Computed values

At the r2SCAN level, Sr2PbB3P3O15 [C2] shows a shortest B–X distance (X in the first shell) of 1.435 angstrom and a longest B–X distance (X = first-shell neighbor) of 1.519 angstrom. According to HSE06, LiBaCoH6 [F-43m] has a crystallographic density D_x of 3.383 g/cm^3, a mean NN distance of 1.790 angstrom, a lattice constant a of 7.434 angstrom and an average nearest-neighbor distance at the 12-coordinate Li site of 2.647 angstrom.